Computed values

We ran LDA on Ru₂CoSi (F4̄3m, No. 216) and found that its density of states within about 0.2 eV of the Fermi level is 1.575 states/eV per atom, its mean Fermi velocity is 1.908 10⁵ m/s, its spin polarisation near the Fermi level is -27.59 % and its largest spin moment on one atom is 1.340 μB.